Calculated properties

HISS predicts that interstitial H near the interface of HfO2/SiO2 on Si(110) (2.7 Å into the amorphous SiO2 from interface 3, the second interface of SiO2 with HfO2, bonded to 1 O at charge +1, bonded to 1 Hf at charge -1) (remark: one site in one model; a metastable level in HSE06; its depth differs with its charge; the same calculation in HSE06 missed its lab check) has a trap energy ET − EV for the 0/-1 transition, referenced to the Si valence band of 0.19 eV.

TASK predicts that O vacancy close to the Si(111)/SiO2 interface (2.5 Å deep in the a-SiO2 layer measured from interface 2, bonded to 2 Si) (remark: one site in one model; a metastable level in HSE06; a lower state of another sort isn't counted; the same calculation in HSE06 missed its lab check) has a trap energy ET − EV for the +2/+1 transition, referenced to the Si valence band of 0.25 eV.

DFT-HSE06 gives interstitial H in the Si3N4/Si(001) interface region (1.0 Å on the Si side of interface 1, coordinated by 1 N at charge +1 and by 1 Si at charge -1) (remark: one site in one model; this method missed its lab check) a trap energy ET − EV for the +1/-1 transition, referenced to the Si valence band of 0.84 eV, a (+1/-1) charge transition level below the CBM of Si of 0.29 eV, a (+1/-1) charge transition level above the a-Si3N4 VBM of 2.35 eV and a (+1/-1) charge transition level below the CBM of amorphous Si3N4 of 2.09 eV.